Computed values

* Ti3TaSi4C8 (space group R3m), at a pressure of 6 GPa: r2SCAN unit-cell edge length a 3.157 Å, c-axis length 64.03 Å, density 4.802 g/cm^3, mean nearest-neighbour distance 1.919 Å, shortest Si nearest-neighbour distance 1.877 Å, maximum distance from Si to its first-shell neighbors 1.917 Å
* ordered Sn1.5SiGe0.5N4 (space group Cm), at a pressure of 5 GPa: r2SCAN unit-cell edge length a 10.30 Å, cell parameter along the b axis 6.015 Å, c-axis length 5.946 Å, density 6.585 g/cm^3, mean nearest-neighbour distance 1.899 Å, shortest Ge nearest-neighbour distance 1.913 Å
* AlNaSiO4 (space group I-4), I-4 ordering, 100% unlike pairs: HSE06 unit-cell edge length a 5.005 Å, c-axis length 7.521 Å, density 2.504 g/cm^3, mean nearest-neighbour distance 1.753 Å [measured: AlNaSiO4 (nephelite, P63): density = 2.619 g/cm³ (294 K)]
* C6H6BFO2 (space group P2_1/c): HSE06+D3 unit-cell edge length a 5.625 Å, cell parameter along the b axis 4.961 Å, c-axis length 22.06 Å, density 1.510 g/cm^3, mean nearest-neighbour distance 1.128 Å, lattice angle β of the conventional cell 89.92 °
* SnCdPb2Te4 (space group R3m), at a pressure of 1.5 GPa: HSE06 unit-cell edge length a 4.465 Å, c-axis length 43.37 Å, density 7.692 g/cm^3, mean nearest-neighbour distance 3.121 Å, shortest Sn nearest-neighbour distance 3.131 Å, maximum distance from Sn to its first-shell neighbors 3.143 Å
* Ni2AgIO6 (space group R3): PBEsol (remark: not the ground state; doubtful: the run may have ended in a false, metastable or unconverged electronic or spin state) unit-cell edge length a 5.229 Å, c-axis length 14.38 Å, density 6.555 g/cm^3
* CaCuO2 (space group Cmmm), -1.5% biaxial strain in the (010) plane: r2SCAN unit-cell edge length a 5.311 Å, cell parameter along the b axis 11.07 Å, c-axis length 3.102 Å, density 4.940 g/cm^3, mean nearest-neighbour distance 2.048 Å, shortest O nearest-neighbour distance 1.924 Å
* Cd3SnSTe3 (space group P3m1), -1.6% isotropic strain within the (11-20) plane: HSE06 unit-cell edge length a 4.685 Å, c-axis length 13.88 Å, density 5.393 g/cm^3, mean nearest-neighbour distance 2.754 Å, shortest S nearest-neighbour distance 2.554 Å, maximum distance from S to its first-shell neighbors 2.738 Å